Relaxed structures from a DFT study of interstitial F near the interface of amorphous HfO2 on amorphous InGaZn4O7

They can include metastable forms and reference structures, such as a clean host or a free molecule. Learned potentials proposed many of the starting structures, and made any amorphous part.

A periodic cell (FGa11Hf40In11O157Zn44, charge -1), relaxed in r2SCAN:
264
Lattice="11 0 0 0 11 0 0 0 26.5684" pbc="T T T"
O 4.368 8.595 0.147
O 10.931 7.092 0.561
O 2.921 6.455 0.666
In 1.44 2.505 0.819
O 6.752 8.941 0.915
O 9.686 9.47 0.891
Zn 0.117 10.768 1.041
Zn 7.311 7.081 1.102
O 6.156 5.525 1.317
Zn 5.891 1.758 1.409
O 1.833 9.941 1.443
O 1.261 4.457 1.457
Zn 2.826 8.337 1.456
O 5.154 10.947 1.513
In 7.959 10.484 1.591
O 10.83 1.551 2.018
Zn 4.409 5.995 1.96
Zn 3.304 0.036 2.104
Zn 10.125 7.897 2.167
O 7.776 1.411 2.321
O 2.604 1.831 2.434
O 5.381 3.22 2.537
Zn 5.498 9.113 2.49
O 8.882 4.102 2.647
Zn 6.906 4.334 2.685
Ga 9.274 2.338 2.768
O 8.388 7.221 2.775
O 4.206 7.771 2.881
Zn 1.462 5.151 3.198
O 3.442 5.372 3.572
O 0.087 6.476 3.621
O 7.006 9.918 3.586
Zn 0.968 1.789 3.686
In 3.722 3.177 3.695
O 10.199 9.149 3.895
O 3.95 10.588 3.976
In 9.023 5.679 4.103
Zn 5.76 0.164 4.419
O 1.7 3.474 4.405
Zn 8.159 8.635 4.429
O 9.907 1.854 4.513
O 2.156 8.344 4.531
O 7.086 4.831 4.613
Ga 3.579 6.993 4.609
Ga 0.372 7.937 4.72
Zn 10.058 10.915 4.701
O 1.182 0.243 5.049
O 5.054 2.016 4.958
Ga 2.703 10.024 5.127
Zn 6.38 3.306 5.46
O 8.241 7.165 5.649
O 5.035 7.347 5.705
O 10.011 4.932 5.843
Zn 1.011 4.651 5.859
Zn 9.506 3.04 6.104
O 2.369 6.057 6.098
Zn 6.495 6.093 6.083
O 8.843 10.365 6.119
O 0.067 7.894 6.524
O 5.961 10.813 6.467
Ga 1.079 1.325 6.594
Zn 4.6 1.358 6.682
O 7.734 2.366 6.764
O 5.289 4.436 6.797
Zn 5.32 8.9 6.839
O 3.31 9.46 6.81
O 0.408 2.99 6.888
Ga 7.666 0.46 6.991
O 2.783 1.077 7.222
In 9.416 6.538 7.309
Zn 10.234 9.559 7.312
Zn 3.674 5.283 7.4
Zn 1.992 7.657 7.384
O 10.96 0.361 7.693
O 7.528 5.546 7.913
O 5.066 2.047 8.44
In 6.464 3.669 8.411
Ga 2.685 10.479 8.367
O 3.388 6.871 8.617
O 6.199 8.308 8.566
O 9.401 8.367 8.649
O 1.446 9.129 8.625
Zn 0.57 3.89 8.667
O 10.599 5.55 8.732
O 7.587 0.191 8.847
O 2.518 4.209 8.792
Zn 5.683 0.362 9.179
Zn 3.191 2.421 9.157
Ga 0.25 0.901 9.46
Zn 4.424 8.259 9.508
O 4.179 10.2 9.516
O 2.088 0.77 9.684
In 6.736 6.42 9.651
O 10.84 2.599 9.895
In 7.909 9.261 9.883
O 5.217 4.979 9.974
In 0.109 8.796 10.136
O 7.232 3.156 10.337
In 3.072 5.625 10.346
O 10.282 10.721 10.399
Ga 10.373 5.928 10.512
Zn 7.958 1.373 10.665
O 8.487 5.886 10.826
O 0.979 6.949 10.759
F 5.705 1.004 11.086
O 3.674 2.43 11.057
O 6.733 7.927 11.138
Zn 5.415 3.381 11.283
O 3.916 7.439 11.342
O 9.5 8.394 11.431
In 3.552 0.204 11.462
O 7.771 10.637 11.512
Zn 8.505 4.113 11.669
Zn 10.867 2.689 11.832
O 10.618 4.65 11.819
O 1.831 9.999 11.927
Zn 2.215 8.129 12.01
O 9.031 2.127 12.192
Zn 9.524 10.277 12.159
O 2.476 4.894 12.256
Zn 8.248 7.207 12.417
Ga 5.331 8.071 12.422
Zn 2.608 2.85 12.538
O 4.887 9.831 12.497
Zn 6.49 10.838 12.967
Zn 0.743 5.59 13.114
O 0.974 1.903 13.233
O 5.207 3.972 13.164
O 3.822 1.008 13.475
O 6.32 6.988 13.545
Zn 1.118 10.905 13.542
O 1.459 7.399 13.607
O 8.212 4.252 13.67
Zn 3.662 5.059 13.805
O 6.643 1.624 13.867
Ga 8.323 2.401 13.899
O 9.458 6.774 13.898
O 10.273 10.082 13.865
Zn 6.468 5.072 14.126
Zn 10.711 8.19 14.238
O 7.208 9.575 14.341
O 2.991 3.237 14.496
Zn 4.084 10.397 14.629
Hf 4.895 2.28 14.688
O 0.039 4.487 14.726
O 4.449 8.463 14.798
O 2.079 10.087 15.061
O 9.335 1.568 15.172
Hf 1.144 2.892 15.172
Hf 9.29 5.383 15.365
O 3.11 5.976 15.396
Hf 2.525 7.921 15.365
Hf 8.79 10.379 15.386
Hf 6.524 7.938 15.52
O 7.296 6.004 15.724
O 5.227 3.935 15.939
O 0.586 7.824 16.037
O 4.824 0.798 16.084
O 8.496 8.421 16.174
O 0.774 1.383 16.342
O 8.271 3.83 16.27
O 7.624 0.461 16.629
O 10.352 10.039 16.569
O 1.973 3.625 16.906
O 5.263 6.54 17.032
Hf 1.341 10.463 17.045
Hf 3.534 4.91 17.115
O 5.891 9.116 17.055
Hf 8.837 2.112 17.222
O 9.794 6.073 17.21
O 2.837 8.822 17.211
Hf 6.66 4.717 17.403
Hf 10.142 8.083 17.446
Hf 5.884 0.103 17.715
O 10.285 3.535 18.096
Hf 4.45 7.984 18.189
O 2.149 0.722 18.338
O 7.28 2.818 18.308
O 10.133 1.009 18.386
Hf 0.993 2.336 18.438
O 4.911 4.237 18.482
O 2.997 6.301 18.453
O 0.397 9.391 18.633
O 7.657 5.832 18.798
O 8.802 8.648 18.958
O 4.694 9.921 18.964
O 7.433 0.222 19.107
Hf 9.57 5.139 19.21
O 5.114 1.508 19.251
O 2.275 3.78 19.384
O 0.3 6.848 19.377
Hf 9.317 10.611 19.62
O 5.594 7.447 19.836
Hf 4.169 3.221 20.088
Hf 1.813 5.647 20.179
Hf 7.18 1.982 20.341
Hf 7.643 7.674 20.292
O 8.636 3.626 20.379
Hf 1.037 8.742 20.41
O 0.599 1.977 20.491
Hf 4.329 10.965 20.585
O 2.381 10.273 20.651
O 10.912 4.679 20.77
O 2.677 7.557 20.793
O 8.942 1.114 20.902
O 8.953 6.393 20.967
O 5.881 3.423 21.121
O 10.844 10.312 21.067
O 3.33 1.665 21.209
O 3.595 5.021 21.252
O 8.316 9.499 21.325
O 6.127 0.517 21.477
Hf 10.017 2.731 21.545
Hf 4.671 7.326 21.688
Hf 1.554 0.735 21.828
O 4.707 9.411 21.886
O 10.934 7.934 22.081
O 6.695 7.942 22.167
O 1.381 5.864 22.366
Hf 10.178 5.879 22.511
O 7.809 2.506 22.697
O 5.741 5.86 22.688
Hf 6.586 10.001 22.707
O 1.699 3.175 22.911
Hf 9.889 9.837 22.881
O 10.811 1.126 22.951
Hf 6.513 4.034 22.999
O 1.525 9.69 23.048
O 10.28 3.903 23.213
Hf 2.92 4.598 23.167
O 3.59 7.3 23.408
Hf 1.557 7.67 23.446
O 8.264 5.449 23.473
O 4.603 3.432 23.636
O 8.268 10.844 23.588
O 2.343 0.939 23.791
O 8.842 8.211 23.783
Hf 7.087 7.047 24.104
O 5.699 0.561 24.256
Hf 0.499 2.439 24.478
O 10.963 6.699 24.497
O 6.059 8.864 24.515
Hf 7.734 1.475 24.654
O 10.713 9.695 24.807
Hf 4.034 1.831 24.851
Zn 9.109 4.107 24.915
O 2.459 5.643 24.862
O 7.152 3.545 25.004
Hf 1.796 10.393 25.024
O 9.517 2.067 25.125
O 5.582 6.089 25.283
O 2.106 8.372 25.291
O 2.366 2.903 25.543
Hf 3.896 7.134 25.49
O 10.96 4.085 25.739
Hf 9.834 8.071 25.651
O 3.631 10.99 25.782
O 8.171 6.978 25.921
O 0.792 0.875 26.059
Hf 5.539 10.159 26.06
O 7.255 0.375 26.334
Zn 5.87 4.362 26.283
O 5.056 2.572 26.382
Hf 1.068 5.631 26.388

A periodic cell (FGa11Hf40In11O157Zn44, charge -1), relaxed in r2SCAN:
264
Lattice="11 0 0 0 11 0 0 0 26.5684" pbc="T T T"
O 4.38 8.608 0.148
O 10.94 7.107 0.557
O 2.944 6.466 0.675
In 1.467 2.5 0.854
O 6.766 8.956 0.919
O 9.711 9.487 0.874
Zn 7.344 7.1 1.122
Zn 0.152 10.77 1.062
O 6.176 5.542 1.32
Zn 5.903 1.787 1.433
O 1.278 4.463 1.481
Zn 2.865 8.353 1.483
O 1.863 9.953 1.48
O 5.175 10.971 1.529
In 7.985 10.498 1.593
O 10.86 1.558 2.028
Zn 4.431 6.012 1.983
Zn 3.328 0.048 2.151
Zn 10.163 7.92 2.183
O 7.803 1.432 2.319
O 2.633 1.849 2.476
Zn 5.539 9.12 2.522
O 5.413 3.237 2.585
O 8.915 4.119 2.674
Zn 6.94 4.365 2.696
Ga 9.303 2.353 2.779
O 8.427 7.247 2.785
O 4.237 7.785 2.892
Zn 1.475 5.166 3.222
O 3.457 5.401 3.607
O 0.125 6.506 3.643
O 7.057 9.941 3.577
Zn 0.991 1.835 3.719
In 3.744 3.208 3.741
O 10.271 9.171 3.899
O 4.002 10.565 3.996
In 9.053 5.713 4.129
Zn 5.802 0.234 4.362
O 1.725 3.519 4.439
O 9.97 1.87 4.514
Zn 8.226 8.71 4.498
O 7.112 4.877 4.618
Ga 3.613 7.006 4.649
O 2.202 8.346 4.57
Zn 10.162 10.933 4.725
Ga 0.415 7.954 4.759
O 5.037 2.039 5.011
O 1.281 0.285 5.083
Ga 2.759 10.02 5.167
Zn 6.383 3.342 5.436
O 8.288 7.195 5.677
O 5.079 7.375 5.698
Zn 1.068 4.707 5.919
O 10.062 4.968 5.863
Zn 9.575 3.074 6.098
Zn 6.54 6.127 6.119
O 8.912 10.358 6.093
O 2.436 6.089 6.242
O 6.038 10.841 6.355
Ga 1.192 1.358 6.626
O 0.112 7.928 6.563
Zn 4.686 1.28 6.749
O 7.785 2.402 6.701
Zn 5.404 8.979 6.723
O 5.349 4.472 6.802
Ga 7.717 0.485 6.927
O 0.477 3.007 6.895
O 3.335 9.498 6.875
O 2.859 1.127 7.37
In 9.457 6.59 7.352
Zn 10.271 9.581 7.379
Zn 3.756 5.295 7.525
Zn 1.982 7.665 7.55
O 0.054 0.37 7.685
O 7.617 5.531 7.976
O 6.377 8.348 8.315
In 6.568 3.634 8.367
O 5.231 1.983 8.483
Ga 2.7 10.475 8.454
O 7.722 0.263 8.742
Zn 0.643 3.87 8.687
O 10.785 5.602 8.669
O 9.45 8.417 8.737
O 3.446 6.943 8.825
O 1.419 9.164 8.768
O 2.581 4.154 8.873
Zn 3.351 2.394 9.215
Ga 0.261 0.949 9.434
Zn 4.685 8.342 9.387
Zn 5.776 0.527 9.612
O 4.213 10.242 9.592
O 5.189 4.847 9.743
In 6.753 6.346 9.716
O 2.071 0.804 9.811
O 10.684 2.618 9.81
In 7.739 9.318 9.774
O 7.383 3.158 10.347
In 10.983 8.966 10.326
Zn 8.252 1.395 10.42
In 3.225 5.554 10.432
Ga 10.428 5.937 10.419
O 10.149 10.904 10.396
O 8.636 6.263 10.756
O 6.103 8.011 10.812
O 4.088 2.144 11.049
O 0.71 7.127 10.989
O 6.926 10.988 11.095
Zn 5.553 3.489 11.333
In 3.359 0.015 11.52
O 8.984 8.905 11.498
Zn 8.444 4.369 11.602
O 10.468 4.59 11.71
Zn 10.761 2.655 11.77
F 6.591 5.322 11.756
O 1.615 9.821 11.922
O 2.308 4.624 12.103
O 3.765 6.918 12.065
Zn 2.132 7.99 12.187
Zn 9.415 10.665 12.241
O 9.078 1.628 12.287
Zn 2.751 2.685 12.415
Zn 8.339 7.386 12.496
Ga 5.225 7.979 12.507
O 4.727 9.751 12.586
Zn 6.384 10.825 12.949
O 1.008 1.846 12.977
Zn 0.574 5.471 13.095
O 5.092 3.956 13.266
O 3.719 0.952 13.46
O 6.592 7.196 13.47
O 8.241 4.133 13.579
Zn 3.484 5.104 13.663
Zn 1.06 10.887 13.685
O 6.551 1.64 13.816
O 1.401 7.153 13.769
Ga 8.275 2.311 13.858
Zn 6.494 5.149 13.855
O 9.57 6.688 13.859
O 10.212 10.01 13.883
Zn 10.747 8.158 14.327
O 7.142 9.682 14.338
O 2.91 3.197 14.431
Zn 4.085 10.277 14.616
Hf 4.797 2.266 14.686
O 10.933 4.311 14.654
O 4.497 8.244 14.79
O 2.176 9.746 14.893
Hf 1.095 2.701 15.001
O 9.323 1.571 15.191
Hf 9.249 5.281 15.315
Hf 2.578 7.732 15.429
Hf 8.745 10.376 15.377
O 3.087 5.766 15.468
Hf 6.506 7.878 15.528
O 0.965 0.864 15.617
O 7.226 5.904 15.572
O 4.761 0.688 16.031
O 5.056 3.753 16.104
O 8.472 8.366 16.099
O 0.63 7.966 16.157
O 8.18 3.795 16.257
O 7.544 0.497 16.576
O 10.233 10.021 16.649
O 1.799 3.319 16.832
Hf 1.296 10.28 16.871
O 5.387 6.582 17.035
O 5.882 9.121 17.045
Hf 3.362 4.628 17.148
O 9.786 6.039 17.12
Hf 8.724 2.106 17.234
O 2.881 8.776 17.212
Hf 6.576 4.74 17.368
Hf 10.077 8.04 17.458
Hf 5.836 0.083 17.671
O 1.925 0.695 18.102
O 10.239 3.53 18.083
Hf 4.466 7.941 18.193
O 10.134 1.048 18.317
O 7.228 2.865 18.348
O 2.963 6.233 18.346
Hf 0.893 2.303 18.528
O 4.876 4.296 18.538
O 0.316 9.381 18.657
O 7.667 5.824 18.758
O 8.734 8.659 18.926
O 7.469 0.271 19.041
O 4.704 9.893 18.981
O 5.075 1.499 19.228
O 2.305 3.797 19.236
Hf 9.554 5.123 19.189
O 0.26 6.821 19.328
Hf 9.338 10.605 19.571
O 5.607 7.422 19.845
Hf 4.18 3.234 20.102
Hf 1.827 5.672 20.098
Hf 7.192 1.984 20.323
Hf 7.639 7.676 20.296
O 8.631 3.638 20.395
Hf 1.05 8.773 20.386
O 0.615 1.995 20.535
O 2.376 10.309 20.583
Hf 4.339 10.971 20.574
O 2.72 7.565 20.658
O 10.926 4.666 20.753
O 8.967 1.117 20.861
O 8.961 6.4 20.953
O 5.886 3.408 21.131
O 10.857 10.34 21.064
O 3.316 1.668 21.204
O 3.562 5.002 21.215
O 8.331 9.508 21.299
O 6.144 0.516 21.451
Hf 9.993 2.74 21.577
Hf 4.67 7.362 21.683
Hf 1.567 0.716 21.855
O 4.692 9.433 21.904
O 10.938 7.977 22.071
O 6.691 7.971 22.169
O 1.386 5.924 22.333
Hf 10.203 5.886 22.48
O 7.846 2.527 22.691
O 5.733 5.872 22.659
Hf 6.581 10.024 22.719
Hf 9.869 9.861 22.856
O 10.823 1.141 22.964
O 1.717 3.237 22.965
Hf 6.53 4.057 22.989
O 1.619 9.716 23.021
O 10.286 3.931 23.217
Hf 2.936 4.665 23.157
O 3.556 7.27 23.381
O 8.262 5.475 23.456
Hf 1.527 7.702 23.465
O 4.609 3.472 23.645
O 8.266 10.876 23.572
O 2.353 0.982 23.801
O 8.82 8.256 23.791
Hf 7.091 7.067 24.105
O 5.71 0.59 24.25
Hf 0.522 2.46 24.5
O 10.947 6.715 24.484
O 6.045 8.883 24.515
Hf 7.745 1.498 24.665
O 10.761 9.669 24.749
Hf 4.051 1.871 24.864
Zn 9.123 4.136 24.911
O 2.448 5.659 24.878
O 7.166 3.567 24.992
Hf 1.827 10.418 25.019
O 9.53 2.088 25.127
O 5.582 6.106 25.268
O 2.13 8.398 25.293
Hf 3.892 7.151 25.491
O 2.381 2.903 25.593
Hf 9.837 8.088 25.648
O 10.969 4.103 25.748
O 3.65 0.016 25.783
O 8.176 6.989 25.919
O 0.803 0.871 26.061
Hf 5.55 10.173 26.076
O 7.278 0.379 26.328
Zn 5.892 4.392 26.282
O 5.089 2.597 26.394
Hf 1.08 5.633 26.418

A periodic cell (FGa11Hf40In11O157Zn44, net moment 1 μB), relaxed in r2SCAN:
264
Lattice="11 0 0 0 11 0 0 0 26.5684" pbc="T T T"
O 4.387 8.61 0.138
O 10.939 7.11 0.559
O 2.944 6.469 0.674
In 1.443 2.511 0.859
O 6.755 8.956 0.934
O 9.704 9.485 0.881
Zn 7.342 7.105 1.131
Zn 0.134 10.78 1.058
O 6.17 5.549 1.322
Zn 5.91 1.789 1.445
O 1.876 9.973 1.381
O 1.27 4.474 1.483
Zn 2.865 8.363 1.476
O 5.178 10.98 1.518
In 7.982 10.491 1.611
O 10.842 1.56 2.027
Zn 4.423 6.015 1.99
Zn 3.322 0.059 2.128
Zn 10.154 7.916 2.19
O 7.787 1.434 2.317
O 2.619 1.852 2.473
Zn 5.529 9.123 2.537
O 5.389 3.251 2.564
O 8.897 4.121 2.677
Zn 6.925 4.37 2.705
Ga 9.287 2.356 2.785
O 8.416 7.249 2.788
O 4.221 7.791 2.888
Zn 1.464 5.173 3.226
O 3.449 5.404 3.61
O 0.112 6.51 3.644
O 7.046 9.944 3.585
Zn 0.978 1.84 3.719
In 3.727 3.211 3.742
O 10.264 9.175 3.899
O 3.99 10.566 3.974
In 9.041 5.717 4.134
Zn 5.786 0.236 4.365
O 1.711 3.524 4.436
O 9.958 1.871 4.514
Zn 8.22 8.728 4.527
O 7.093 4.88 4.618
O 2.191 8.351 4.563
Ga 3.599 7.008 4.655
Zn 10.159 10.936 4.728
Ga 0.405 7.957 4.761
O 5.029 2.047 5.003
O 1.274 0.289 5.078
Ga 2.753 10.025 5.158
Zn 6.378 3.344 5.45
O 8.272 7.194 5.681
O 5.07 7.38 5.696
Zn 1.054 4.711 5.92
O 10.049 4.97 5.864
Zn 9.566 3.076 6.102
Zn 6.526 6.13 6.125
O 8.898 10.351 6.086
O 2.426 6.093 6.24
O 6.025 10.848 6.356
Ga 1.184 1.361 6.622
O 0.1 7.927 6.563
Zn 4.678 1.293 6.748
O 7.775 2.403 6.702
Zn 5.394 8.982 6.727
O 5.342 4.476 6.809
Ga 7.709 0.486 6.923
O 0.468 3.01 6.894
O 3.333 9.506 6.865
O 2.852 1.132 7.365
In 9.446 6.589 7.355
Zn 10.262 9.581 7.377
Zn 3.743 5.294 7.525
Zn 1.967 7.661 7.553
O 0.044 0.37 7.677
O 7.605 5.535 7.984
O 6.37 8.352 8.322
In 6.56 3.639 8.377
Ga 2.696 10.477 8.443
O 5.218 1.988 8.49
O 7.718 0.264 8.737
Zn 0.634 3.871 8.687
O 10.783 5.605 8.669
O 9.444 8.418 8.737
O 3.437 6.943 8.828
O 1.416 9.166 8.763
O 2.574 4.155 8.874
Zn 3.341 2.395 9.217
Ga 0.253 0.948 9.427
Zn 4.676 8.342 9.388
Zn 5.778 0.519 9.593
O 4.207 10.244 9.589
In 6.744 6.351 9.726
O 2.065 0.807 9.804
O 10.675 2.616 9.807
O 5.183 4.847 9.756
In 7.737 9.319 9.775
In 10.978 8.962 10.318
Zn 8.249 1.395 10.418
O 7.376 3.158 10.353
In 3.217 5.555 10.431
Ga 10.425 5.936 10.419
O 10.148 10.9 10.392
O 8.633 6.265 10.757
O 6.083 8.016 10.823
O 0.71 7.126 10.987
O 4.072 2.144 11.064
O 6.919 10.987 11.086
Zn 5.552 3.491 11.337
In 3.348 0.015 11.501
O 8.979 8.905 11.5
Zn 8.442 4.369 11.602
O 10.466 4.588 11.709
Zn 10.759 2.652 11.766
F 6.593 5.326 11.763
O 1.618 9.819 11.922
O 2.307 4.618 12.103
O 3.76 6.907 12.091
Zn 2.122 7.985 12.189
Zn 9.426 10.664 12.238
O 9.076 1.622 12.285
Zn 2.749 2.688 12.423
Zn 8.338 7.385 12.496
Ga 5.217 7.979 12.523
O 4.727 9.767 12.599
Zn 6.41 10.823 12.941
O 1.006 1.849 12.978
Zn 0.57 5.465 13.096
O 5.094 3.956 13.27
O 3.69 0.94 13.466
O 6.591 7.197 13.477
O 8.244 4.131 13.583
Zn 3.495 5.124 13.645
Zn 1.065 10.885 13.682
O 6.549 1.639 13.812
O 1.396 7.146 13.773
Ga 8.276 2.309 13.855
Zn 6.501 5.148 13.857
O 9.567 6.685 13.86
O 10.217 10.009 13.884
Zn 10.743 8.155 14.321
O 7.145 9.683 14.339
O 2.918 3.185 14.422
Zn 4.092 10.266 14.594
Hf 4.808 2.276 14.695
O 10.938 4.307 14.658
O 4.497 8.252 14.782
O 2.186 9.742 14.887
Hf 1.095 2.695 15.002
O 9.327 1.572 15.189
Hf 9.255 5.278 15.316
Hf 2.573 7.726 15.43
Hf 8.751 10.38 15.375
O 3.099 5.762 15.461
Hf 6.518 7.876 15.53
O 0.966 0.857 15.615
O 7.231 5.903 15.578
O 4.762 0.67 16.008
O 5.067 3.744 16.108
O 8.475 8.367 16.1
O 0.63 7.976 16.154
O 8.185 3.796 16.263
O 7.543 0.503 16.57
O 10.23 10.026 16.655
O 1.813 3.312 16.827
Hf 1.298 10.277 16.87
O 5.388 6.581 17.033
O 5.883 9.119 17.042
Hf 3.369 4.629 17.147
O 9.791 6.039 17.122
Hf 8.729 2.104 17.232
O 2.882 8.772 17.209
Hf 6.585 4.745 17.372
Hf 10.076 8.04 17.457
Hf 5.838 0.078 17.664
O 1.929 0.69 18.103
O 10.25 3.53 18.084
Hf 4.468 7.942 18.19
O 10.137 1.05 18.324
O 7.233 2.864 18.346
O 2.961 6.23 18.34
Hf 0.9 2.299 18.532
O 4.882 4.296 18.538
O 0.319 9.38 18.656
O 7.677 5.831 18.768
O 8.74 8.654 18.931
O 7.474 0.266 19.033
O 4.707 9.891 18.978
O 5.078 1.497 19.224
O 2.312 3.793 19.236
Hf 9.567 5.119 19.191
O 0.264 6.818 19.333
Hf 9.343 10.6 19.572
O 5.612 7.417 19.841
Hf 4.183 3.23 20.099
Hf 1.836 5.67 20.094
Hf 7.197 1.98 20.307
Hf 7.646 7.656 20.288
O 8.636 3.633 20.395
Hf 1.056 8.769 20.38
O 0.623 1.99 20.54
O 2.384 10.302 20.592
Hf 4.346 10.968 20.574
O 2.73 7.565 20.651
O 10.936 4.662 20.753
O 8.966 1.114 20.863
O 8.964 6.387 20.973
O 5.892 3.398 21.131
O 10.866 10.338 21.066
O 3.322 1.663 21.208
O 3.576 5.008 21.208
O 8.338 9.506 21.303
O 6.154 0.513 21.446
Hf 9.998 2.733 21.576
Hf 4.678 7.362 21.675
Hf 1.574 0.709 21.86
O 4.705 9.428 21.902
O 10.951 7.977 22.07
O 6.702 7.962 22.161
O 1.395 5.926 22.331
Hf 10.224 5.886 22.482
O 7.864 2.529 22.71
O 5.753 5.867 22.653
Hf 6.606 10.013 22.697
Hf 9.887 9.848 22.858
O 10.832 1.147 22.971
O 1.746 3.248 22.983
Hf 6.528 4.048 22.978
O 1.615 9.724 23.041
O 10.309 3.928 23.214
Hf 2.959 4.686 23.155
O 3.565 7.254 23.377
O 8.274 5.446 23.494
Hf 1.538 7.707 23.466
O 4.621 3.474 23.647
O 8.281 10.866 23.576
O 2.357 0.983 23.813
O 8.838 8.236 23.78
Hf 7.098 7.069 24.105
O 5.726 0.607 24.251
Hf 0.548 2.464 24.497
O 10.961 6.714 24.487
O 6.068 8.888 24.506
Hf 7.738 1.471 24.665
O 10.762 9.669 24.763
Hf 4.049 1.869 24.851
Zn 9.127 4.112 24.887
O 2.458 5.654 24.882
O 7.163 3.55 25.006
Hf 1.831 10.417 25.049
O 9.525 2.12 25.128
O 5.59 6.103 25.262
O 2.14 8.393 25.292
Hf 3.896 7.145 25.494
O 2.409 2.894 25.616
O 10.986 4.096 25.744
Hf 9.841 8.087 25.654
O 3.668 0.025 25.778
O 8.167 7.006 25.924
O 0.788 0.887 26.052
Hf 5.561 10.168 26.074
O 7.299 0.357 26.327
Zn 5.907 4.411 26.286
O 5.14 2.606 26.386
Hf 1.083 5.64 26.418
